Simulation summary

crystal, symmetry, method, net magnetization [Bohr magnetons per atom]
ordered AlSb0.5As0.5, I-42d, r2SCAN meta-GGA, 0.00